monoclinic Li12Cl9I2Br in C2/m, no. 12 was studied in PBE+D3(BJ), where its enthalpy of mixing ΔH_mix from the R-3m end members Li4Cl3Br and Li4Cl3I equals 1.351 meV per atom.
Within LAK, monoclinic Li12Cl9IBr2 in C2/m, no. 12 (remark: doubtful: it includes the strain energy of another functional's geometry) is found to have an enthalpy of mixing ΔH_mix from the R-3m end members Li4Cl3Br and Li4Cl3I of 1.124 meV per atom.